First-principles data

cyclo[C(CH2CH3)CH2CH2CHCHCH]_ads → cyclo[C(CH2CH3)CH2CHCHCHCH]_ads + H_ads at the ruthenium (0001) surface by RPBE//rev-vdW-DF2 -> barrier height from the adsorbed reactant to the transition state 0.21 eV, saddle-point energy with respect to the gaseous reactant -0.19 eV
surface decomposition of SiHOCH(CH3)2* to SiOCH(CH3)2* + H* on the Si termination of TiSi2(111) in the C54 phase by rev-vdW-DF2 (remark: this method missed its lab check) -> barrier height from the adsorbed reactant to the transition state 0.56 eV
reaction Cu(hfac)* → Cu(CF3C(O)CC(CF3)O)* + H* on Al-terminated θ-CuAl2(001), hfac: hexafluoroacetylacetonate by RPBE//rev-vdW-DF2 (remark: the barrier may be too low, as DFT didn't follow the whole path) -> barrier height from the adsorbed reactant to the transition state 2.18 eV
MoO* dissociation to Mo* and O* on the Mo(321) surface by RPBE//rev-vdW-DF2 -> barrier height from the adsorbed reactant to the transition state 0.55 eV
surface reaction CCCCC_ads → CCCC_ads + C_ads at the Al/Ni-terminated (110) surface of NiAl by r2SCAN+rVV10//rev-vdW-DF2 (remark: the same calculation in rev-vdW-DF2 missed its lab check) -> barrier height from the adsorbed reactant to the transition state 1.54 eV
CH2OH* dissociation to HCHO* + H* at the (111) surface of rhodium by optB88-vdW//rev-vdW-DF2 (remark: the same calculation in rev-vdW-DF2 missed its lab check) -> barrier height from the adsorbed reactant to the transition state 0.75 eV
COH* dissociation to CO* + H* at the (111) surface of iridium by r2SCAN+rVV10//rev-vdW-DF2 (remark: the same calculation in rev-vdW-DF2 missed its lab check) -> barrier height from the adsorbed reactant to the transition state 1.15 eV
MoOCl3(ads) → MoCl3(ads) + O(ads) on hexagonal MoSi2(10-11) (Si termination) by RPBE//rev-vdW-DF2 (remark: the surface itself rearranges) -> barrier height from the adsorbed reactant to the transition state 0.76 eV, saddle-point energy with respect to the gaseous reactant -0.57 eV
elementary step SiCl2N(CH3)2* + * → SiClN(CH3)2* + Cl* on NiSi2(111) with Si termination by optB88-vdW//rev-vdW-DF2 (remark: the same calculation in rev-vdW-DF2 missed its lab check) -> barrier height from the adsorbed reactant to the transition state 0.68 eV